Calculated properties

Calculations on an O atom (bonded to 2 In and 2 Zn; 3.56 Å from the defect) at an O vacancy holding two H (charge +2; as one H on metal and a hydroxyl; the missing O was bonded to 3 In and 1 Zn; nearest metals Zn at 1.7 Å, In at 2.2 Å, In at 2.3 Å, In at 2.5 Å and Zn at 3.0 Å) in a-InGaZnO4 with r²SCAN (remark: such values missed their lab check; a learned potential made the glass) yield a ¹⁷O C_Q of -2.48 MHz and a η (EFG) of 0.13.